DFT results

Compound & Space group & Case & Theory & Remark & Result \\
\hline
Ti5WRu6 & - & (001)-oriented film, ~13 Å thick ({110} of the parent cubic lattice), outermost Ru replaced by Rh & DFT-PBEsol & - & average distance from each atom to its closest neighbor 2.605 Å; out-of-plane distance between the outermost atoms 11.04 Å; nearest-neighbour distance from a substitution site to the rest of the slab 2.524 Å \\
CoNiGe(10-10) surface & P-62m, hexagonal & 22.8 Å thin film & DFT-r2SCAN & - & average distance from each atom to its closest neighbor 2.384 Å; vertical distance between the film's topmost and bottommost nuclei 21.28 Å; shortest nearest-neighbor distance 2.334 Å \\
Zr8N2O3 & C2/m & (110) surface, 16.4 Å film & DFT-r2SCAN & - & average distance from each atom to its closest neighbor 2.227 Å; vertical distance between the film's topmost and bottommost nuclei 14.82 Å; shortest nearest-neighbor distance 2.173 Å \\
MnGa3(100) surface & P42/mnm, tetragonal & 6.2 Å thin film & DFT-PBEsol & doubtful & average distance from each atom to its closest neighbor 2.412 Å; vertical distance between the film's topmost and bottommost nuclei 4.649 Å; shortest nearest-neighbor distance 2.228 Å \\
LaPtRhGe2 & - & (100) film, about 8 Å thick (on the ordered crystal's own axes), with Ru for the outermost Pt & DFT-PBEsol & - & average distance from each atom to its closest neighbor 2.569 Å; out-of-plane distance between the outermost atoms 6.806 Å; nearest-neighbour distance from a substitution site to the rest of the slab 2.453 Å \\
Pt3Cu & - & (110)-oriented film, ~10 Å thick ({100} of the parent cubic lattice), outermost Pt replaced by Ti & DFT-PBEsol & - & average distance from each atom to its closest neighbor 2.564 Å; out-of-plane distance between the outermost atoms 7.802 Å; nearest-neighbour distance from a substitution site to the rest of the slab 2.551 Å \\
MgYNiCu & F-43m & (110) surface, 6.9 Å film & DFT-r2SCAN & - & average distance from each atom to its closest neighbor 2.682 Å; vertical distance between the film's topmost and bottommost nuclei 4.767 Å; shortest nearest-neighbor distance 2.575 Å \\
Nb3WMo2 & - & (001)-oriented film, ~14 Å thick ({110} of the parent cubic lattice), outermost Mo replaced by Ta & DFT-PBEsol & - & average distance from each atom to its closest neighbor 2.738 Å; out-of-plane distance between the outermost atoms 11.38 Å; nearest-neighbour distance from a substitution site to the rest of the slab 2.794 Å \\
Ca4N2BrI(11-20) surface & R-3m, rhombohedral & 7.4 Å thin film & DFT-HSE06 & - & average distance from each atom to its closest neighbor 2.489 Å; vertical distance between the film's topmost and bottommost nuclei 7.049 Å; shortest nearest-neighbor distance 2.224 Å \\
HfCrSi(010) surface & Pnma, orthorhombic & 5.1 Å thin film & DFT-r2SCAN & doubtful & average distance from each atom to its closest neighbor 2.556 Å; vertical distance between the film's topmost and bottommost nuclei 3.749 Å; shortest nearest-neighbor distance 2.492 Å \\
Pb4GeSe5(100) surface & I4, tetragonal & 9.5 Å thin film & DFT-r2SCAN & - & average distance from each atom to its closest neighbor 2.731 Å; vertical distance between the film's topmost and bottommost nuclei 8.568 Å; shortest nearest-neighbor distance 2.435 Å \\
CdSn4Te5(100) surface & I4/m, tetragonal & 19.7 Å thin film & DFT-PBEsol & - & average distance from each atom to its closest neighbor 2.994 Å; vertical distance between the film's topmost and bottommost nuclei 18.71 Å; shortest nearest-neighbor distance 2.875 Å \\
CoNiCu4(11-20) surface & P3m1, trigonal & 6.2 Å thin film & DFT-PBEsol & - & average distance from each atom to its closest neighbor 2.404 Å; vertical distance between the film's topmost and bottommost nuclei 4.917 Å; shortest nearest-neighbor distance 2.283 Å \\
La2FeCoCGe2 & Cm & (010) surface, 8.0 Å film & DFT-PBEsol & - & average distance from each atom to its closest neighbor 2.162 Å; vertical distance between the film's topmost and bottommost nuclei 6.210 Å; shortest nearest-neighbor distance 1.718 Å \\
LaCoIrGe2(100) surface & I-4m2, tetragonal & 8.2 Å thin film & DFT-r2SCAN & - & average distance from each atom to its closest neighbor 2.481 Å; vertical distance between the film's topmost and bottommost nuclei 6.814 Å; shortest nearest-neighbor distance 2.267 Å \\
ZrTaC2 & - & (010) film, about 9 Å thick, with Al for the outermost Ta & DFT-PBEsol & - & average distance from each atom to its closest neighbor 2.193 Å; out-of-plane distance between the outermost atoms 6.877 Å; nearest-neighbour distance from a substitution site to the rest of the slab 2.148 Å \\
SrIr4Ga2Ge4(001) surface & I-42m, tetragonal & 4.5 Å thin film & DFT-r2SCAN & - & average distance from each atom to its closest neighbor 2.500 Å; vertical distance between the film's topmost and bottommost nuclei 3.576 Å; shortest nearest-neighbor distance 2.432 Å \\
AlB2-type HfB2(11-20) surface & - & 10.9 Å thin film & DFT-r2SCAN & - & average distance from each atom to its closest neighbor 2.015 Å; vertical distance between the film's topmost and bottommost nuclei 9.541 Å; shortest nearest-neighbor distance 1.726 Å \\
Al2GaPAs2(010) surface & Imm2, orthorhombic & 11.9 Å thin film & DFT-r2SCAN & - & average distance from each atom to its closest neighbor 2.388 Å; vertical distance between the film's topmost and bottommost nuclei 10.37 Å; shortest nearest-neighbor distance 2.338 Å \\
Ir2PdGa3(110) surface & P4/mmm, tetragonal & 6.2 Å thin film & DFT-r2SCAN & - & average distance from each atom to its closest neighbor 2.581 Å; vertical distance between the film's topmost and bottommost nuclei 4.583 Å; shortest nearest-neighbor distance 2.527 Å \\
Mg5Pt3(101) surface & I4/mcm, tetragonal & 11.7 Å thin film & DFT-r2SCAN & - & average distance from each atom to its closest neighbor 2.645 Å; vertical distance between the film's topmost and bottommost nuclei 10.96 Å; shortest nearest-neighbor distance 2.557 Å \\
Cs5F4Cl & C2/m & (100) surface, 12.5 Å film & DFT-HSE06 & - & average distance from each atom to its closest neighbor 2.946 Å; vertical distance between the film's topmost and bottommost nuclei 11.28 Å; shortest nearest-neighbor distance 2.794 Å \\
Mg2Ge(10-10) surface & P-62m, hexagonal & 6.2 Å thin film & DFT-r2SCAN & - & average distance from each atom to its closest neighbor 2.679 Å; vertical distance between the film's topmost and bottommost nuclei 4.580 Å; shortest nearest-neighbor distance 2.628 Å \\
GdNiO3 & Pnma & (100) surface, 10.9 Å film & DFT-PBEsol & - & average distance from each atom to its closest neighbor 1.963 Å; vertical distance between the film's topmost and bottommost nuclei 10.02 Å; shortest nearest-neighbor distance 1.824 Å \\
Ga4AlP3Sb2 & Cm & (010) surface, 6.1 Å film & DFT-HSE06 & - & average distance from each atom to its closest neighbor 2.405 Å; vertical distance between the film's topmost and bottommost nuclei 4.845 Å; shortest nearest-neighbor distance 2.313 Å \\
Mo6Cr7(10-11) surface & R-3m, rhombohedral & 12.3 Å thin film & DFT-PBEsol & - & average distance from each atom to its closest neighbor 2.400 Å; vertical distance between the film's topmost and bottommost nuclei 11.12 Å; shortest nearest-neighbor distance 2.142 Å \\
MgSc5Ir4 & P4/mmm & (110) surface, 8.9 Å film & DFT-r2SCAN & - & average distance from each atom to its closest neighbor 2.714 Å; vertical distance between the film's topmost and bottommost nuclei 7.040 Å; shortest nearest-neighbor distance 2.603 Å \\
LiSrP(11-20) surface & P63/mmc, hexagonal & 6.5 Å thin film & DFT-HSE06 & - & average distance from each atom to its closest neighbor 2.587 Å; vertical distance between the film's topmost and bottommost nuclei 4.857 Å; shortest nearest-neighbor distance 2.304 Å \\
ordered Ge0.5Si0.5O2(001) surface & P-421m, tetragonal & 5.6 Å thin film & DFT-r2SCAN & - & average distance from each atom to its closest neighbor 1.684 Å; vertical distance between the film's topmost and bottommost nuclei 5.599 Å; shortest nearest-neighbor distance 1.662 Å \\
TaNbNi(110) surface & Fmmm, orthorhombic & 4.2 Å thin film & DFT-r2SCAN & - & average distance from each atom to its closest neighbor 2.509 Å; vertical distance between the film's topmost and bottommost nuclei 2.892 Å; shortest nearest-neighbor distance 2.458 Å \\
Sc4CP2(010) surface & Pbam, orthorhombic & 5.2 Å thin film & DFT-r2SCAN & - & average distance from each atom to its closest neighbor 2.373 Å; vertical distance between the film's topmost and bottommost nuclei 4.004 Å; shortest nearest-neighbor distance 2.269 Å \\
KYbS2 & - & (11-20)-oriented film, around 8 angstroms thick, outermost potassium swapped out for cesium & DFT-PBEsol & - & average distance from each atom to its closest neighbor 2.744 Å; out-of-plane distance between the outermost atoms 7.197 Å; nearest-neighbour distance from a substitution site to the rest of the slab 3.388 Å \\